Calculated properties

trigonal TaMoSe₂Te₂ (#156), (0001) biaxial strain, ε = +2.4%
functional: r2SCAN
density of states within about 0.2 eV of the Fermi level: 0.488 states/eV per atom

orthorhombic Hf-Fe-Co-Ni compound HfFeCoNi (#25)
functional: PBEsol
formation energy: -0.16 eV/atom